Task: estimate the LDA result for lacunar spinel Ti₄GaS₈ (001) (slab thickness = 9.8 Å) (remark: doubtful: it includes the strain energy of another functional's geometry).
Answer: γ_surf 0.44 J/m²

Q: What does HSE12s give for Pb₄CdS₅ (001) [Immm] (slab thickness = 10.3 Å)?
A: The computed direct band gap is 0.696 eV.

Task: estimate the HSE06 result for the (10-10) surface of Hf6AuAs2 [P-62m] (6.4 Å film) (remark: doubtful: it includes the strain energy of another functional's geometry).
Answer: γ_surf 1.77 J/m²

Task: estimate the HSE12 result for the W_{Nb} defect in A15 Nb₃In (1/24 substitution).
Answer: electronic density of states near the Fermi level (within about 0.4 eV) 0.957 states/eV per atom